Calculated properties

Compound & Space group & Case & Method & Remark & Result \\
\hline
ferroelectric LiTaO3 & R3c & (11-20) surface, 10.3 Å film & DFT-PBEsol & - & electron affinity 3.42 eV \\
WMoSe3Te & P2/m & sheet, 2 layers & DFT (LDA) & - & electron affinity 4.33 eV \\
NbW2MoSe8 & Pmm2, orthorhombic & substitutional P impurity at the Se site (site 1 of 4), site fraction 1/16 & rev-vdW-DF2 & doubtful & density of states within about 0.4 eV of the Fermi level 0.372 states/eV per atom \\
ScTiB4 & Immm, orthorhombic & - & PET-OMat-S (machine-learned potential) & - & shear modulus (Hill average) 227.0 GPa; Young's modulus (Hill average) 499.5 GPa; highest zone-centre vibration of the computed cell 832.8 cm⁻¹; Poisson's ratio (Hill average) 0.100; longitudinal speed of sound in a polycrystal 11.21 km/s; transverse speed of sound in a polycrystal 7.475 km/s \\
CsSrICl2 & P4mm, tetragonal & - & DFT-PBE & doubtful & hole mass (harmonic mean over directions) 2.047 m_e \\
tetragonal AGS (110) surface & - & 10.0 Å thick film & r²SCAN+D4 & - & ionization potential 6.21 eV \\
ε-Cu3Sn (100) surface & Pmmn, orthorhombic & 6.4 Å thick film & DFT-PBEsol & - & work function 4.66 eV \\
SnPtS2Se2 & - & two-dimensional (2D) nanosheet & DFT (LDA) & - & electron affinity 4.94 eV \\
SnHf2TiO8 & P3m1, trigonal & - & MS2 & - & mean electron mass 1.11 electron masses \\
BaSr4O5 & Immm & - & DFT-PBE & doubtful: it includes the strain energy of another functional's geometry & energy of formation -2.68 eV per atom \\
Cs4Sn3PbBr12 & Im-3m & - & PET-OMat-S+D3(BJ) (machine-learned potential) & - & elastic Debye temperature 141.7 K \\
Na8Tl2ClF7Br2 & Pm, monoclinic & - & DFT (LDA) & doubtful: it includes the strain energy of another functional's geometry & energy of formation -2.25 eV per atom \\
ordered BeHf0.25Ti0.75Si & P2/m, monoclinic & substitutional Y impurity at the Ti site (site 3 of 3), site fraction 1/6 & DFT-PBEsol & - & density of states within about 0.4 eV of the Fermi level 0.282 states/eV per atom \\
LaCo2Ge & R-3m, rhombohedral & - & SevenNet-0 (machine-learned potential) & - & lowest optical phonon at the zone centre (negative if imaginary) 62.99 cm⁻¹ \\
ordered In0.8Ga0.2Sb0.4As0.6 & Cm, monoclinic & - & SevenNet-0 (machine-learned potential) & - & shear modulus (Hill average) 15.31 GPa; Young's modulus (Hill average) 40.94 GPa; highest zone-centre vibration of the computed cell 202.5 cm⁻¹; energy of mixing from In4GaAs5 and In4GaSb5 in the Imm2 structure 7.973 meV/atom; Poisson's ratio (Hill average) 0.337; Vickers hardness (empirical estimate) 2.312 GPa \\
BaSr2CdGe4Si & Cm, monoclinic & - & PET-MAD-S 1.6 (machine-learned potential) & - & shear modulus (Hill average) 25.95 GPa; Young's modulus (Hill average) 65.38 GPa; highest zone-centre vibration of the computed cell 288.0 cm⁻¹; energy of mixing from Sr3CdGe4Si and Ba3CdGe4Si in the Cm structure 10.38 meV/atom \\
Sn3Te2 & P21/m & (010) surface, 8.1 Å film & DFT-PBEsol & - & work function 4.38 eV \\
gallium(III) nitride & - & (001)-oriented film, thickness ≈ 8 Å, Ti substituted for the outermost Ga & DFT-r2SCAN & - & density of states within about 0.2 eV of the Fermi level 0.402 states/eV per atom \\
ordered Ga0.5Al1.5BAs3 & P31m, trigonal & - & WC & doubtful & mean electron mass 0.11 electron masses \\
RbTlTe & Pnma, orthorhombic & neutral Tl self-interstitial, 24-atom supercell, elemental reference states & DFT-r2SCAN & - & defect formation energy 1.30 eV \\
ThCoSi3 (100) surface & I4mm, tetragonal & 12.4 Å thick film & DFT-r2SCAN & - & mean distance to the nearest neighbour 2.402 Å; distance between the film's outermost nuclei 10.62 Å; shortest distance between two atoms 2.173 Å \\
rock-salt YN & Fm-3m & (110) surface, 10.3 Å film & SCAN & doubtful: it includes the strain energy of another functional's geometry & surface energy 2.35 J/m² \\
Li4CaMgSi2 (11-20) surface & R3m, rhombohedral & 11.2 Å thick film & r²SCAN+D4 & - & electron affinity 3.31 eV \\
ordered ZrS0.5Se0.5Te & P3m1, trigonal & substitutional As impurity at the Te site (site 1 of 2), site fraction 1/8 & DFT (LDA) & doubtful: it includes the strain energy of another functional's geometry & substitution energy 0.91 eV \\
TaW2 & Fmmm & (001) surface, 20.3 Å film & DFT-PBEsol & - & density of states within about 0.2 eV of the Fermi level 0.545 states/eV per atom \\
ScSbSeTe2 & R3m & sheet, 1 layer & PBE+D3(BJ) & doubtful & electron affinity 3.40 eV \\
K2ZnCdO3 & P21, monoclinic & - & DFT-PBEsol & - & mean electron mass 0.21 electron masses \\
Sc3NSe3 & P-62m & C substituting for N, 25% C & PBE+D3(BJ) & - & density of states within about 0.4 eV of the Fermi level 0.167 states/eV per atom \\
3C-SiC & F-43m & (110) surface, 15.5 Å film, hydrogen-capped & DFT-PBE & - & electron affinity 3.37 eV \\
LiB4Ge & Pmmm, orthorhombic & substitutional Zn impurity at the Li site, site fraction 1/4 & PBE+D3 & doubtful: it includes the strain energy of another functional's geometry & substitution energy 1.06 eV \\
potassium phosphide (0001) surface & P63/mmc, hexagonal & 10.1 Å thick film & DFT-HSE06 & - & theoretical smallest direct gap 0.811 eV \\
InBPSb & P3m1 & (11-20) surface, 7.9 Å film & DFT-PBE & - & ionization potential 4.70 eV \\